Calculated properties

calcium palladium gallium germanide Ca3PdGa3Ge2 [P-62m], (10-10) slab, 6.0 Å film
functional: HSE06 hybrid DFT
mean density of states in a window of roughly ±0.2 eV centred on EF: 0.592 states/eV per atom